When CaSrHfTiO<sub>6</sub> (Pmm2) is calculated with PBEsol (remark: doubtful), the lattice parameter c is 4.152 Å.
We ran r²SCAN+SOC on Pb2Pd3As (R-3m) and found that its density of states within about 0.2 eV of the Fermi energy is 0.346 states/eV per atom.
We ran HSE06@PBE on Ga<sub>4</sub>SbAs<sub>2</sub>P (P-42m) and found that its calculated minimum vertical band gap is 0.828 eV.
We ran GFN1-xTB (tight binding) on B<sub>2</sub>NP (P3m1) and found that its elastic tensor component C<sub>13</sub> is 80.02 GPa, its elastic tensor component C<sub>33</sub> is 621.3 GPa and its elastic tensor component C<sub>44</sub> is 149.1 GPa.
When Al<sub>2</sub>S<sub>3</sub> (R-3c) is calculated with PET-OMat-S (machine-learned potential), the lowest zone-centre optic mode frequency (negative when imaginary) is 162.3 1/cm.
When Ni<sub>3</sub>Au<sub>2</sub>Cd<sub>3</sub> (Pmmm) is calculated with PBE, the cell volume per atom is 16 Å3/atom.
We ran PBEsol on HfCrN<sub>2</sub> (Pmm2) and found that its calculated energy gap is 0.0 eV.
We ran PET-OMAD-S (machine-learned potential) on In<sub>3</sub>AsSb<sub>2</sub> (I-4m2) and found that its cell volume per atom is 32 Å3/atom.
When RbLi6BiO6 (R-3m, #166) is calculated with PBE0@PBE, the calculated minimum vertical band gap is 3.718 eV.
When Fe3Co2Mn (P-3m1) is calculated with MACE-MPA-0 (machine-learned potential), the elastic tensor component C<sub>44</sub> is 74.16 GPa.
We ran HSE06 on PtS (P4<sub>2</sub>/m) and found that its calculated minimum vertical band gap is 1.288 eV. Experimentally, PtS (tetragonal, B17, P42/mmc) has an optical gap of 0.8 eV (polycrystal).
We ran PBEsol on GaAlAs2 (P-3m1) (remark: without LO-TO splitting) and found that its ω<sub>max</sub>(Γ) is 261 1/cm.
When Sr<sub>3</sub>AsCl<sub>3</sub> (Pm-3m) is calculated with PBEsol (remark: without LO-TO splitting), the ω<sub>max</sub>(Γ) is 179 1/cm.
We ran r2SCAN on VO<sub>2</sub>(R) (-1.6% biaxial strain in the (100) plane) and found that its calculated energy gap is 0.0 eV. As measured, unstrained VO2 (P21/c) has an optical gap of 0.6 eV (threshold of d-d transitions, optical absorption).
We ran PBEsol on ZrMo<sub>2</sub>Cr (P2/m) and found that its formation energy is 0.2 eV atom⁻¹.
We ran PET-OMat-S (machine-learned potential) on C11b NbSi<sub>2</sub> (remark: without LO-TO splitting) and found that its ω<sub>max</sub>(Γ) is 329 1/cm.